Computed values

HSE12 run on Bi3Sb5O4S8 [Imm2, No. 44] finished: median energy of the optical transitions = 2.835 eV
DFT-r2SCAN run on NiAs-type PtSn [P63/mmc], Na substituting for Sn, 1 in 16 finished: density of states within about 0.4 eV of the Fermi level = 0.338 states/eV per atom
WC run on AgPd4Sc3 [R-3m, No. 166], Ni-on-Pd substitution (next to 3 Ag, 6 Pd and 5 Sc), site fraction 1/16 (remark: doubtful: it includes the strain energy of another functional's geometry) finished: substitution energy = 0.89 eV
DFT-PBEsol run on Ru2WV3 [Cmmm, No. 65] finished: lowest optical phonon at the zone centre (negative if imaginary) = 134.1 cm⁻¹
WC run on SnPd4Sc2Mg [R-3m, No. 166] finished: density of states within about 0.2 eV of the Fermi level = 0.405 states/eV per atom
DFT-r2SCAN run on AlMg4Ca5(101) surface [P4/mmm, No. 123], d_slab = 7.6 Å finished: mean distance to the nearest neighbour = 3.297 Å, distance between the film's outermost nuclei = 7.331 Å, shortest distance between two atoms = 3.064 Å
MS-PBEl run on Ba2SrMgO [P4/mmm], Ca substituting for Ba, 1 in 12 (remark: doubtful: it includes the strain energy of another functional's geometry) finished: substitution energy = -0.01 eV
DFT-r2SCAN run on Co8Al3Si5 [P1] finished: density of states within about 0.4 eV of the Fermi level = 0.373 states/eV per atom, spin polarisation near the Fermi level = -28.95 %, largest spin moment on one atom = 0.748 μB, energy of mixing from CoSi and CoAl in the P213 structure = -63.75 meV/atom
DFT-PBEsol run on VRuIr6 [P4/mmm] finished: density of states within about 0.4 eV of the Fermi level = 0.911 states/eV per atom
GAM run on Pd3CrTi4(110) surface [P4/mmm, No. 123], d_slab = 10.3 Å finished: density of states within about 0.2 eV of the Fermi level = 1.179 states/eV per atom, spin polarisation near the Fermi level = -11.67 %, largest spin moment on one atom = 2.293 μB
DFT (LDA) run on Zr3AlSe [Cmcm] finished: density of states within about 0.4 eV of the Fermi level = 0.620 states/eV per atom
DFT (LDA) run on CsCuSe [Cmcm], (100) surface, 8.2 Å film finished: electron affinity = 2.89 eV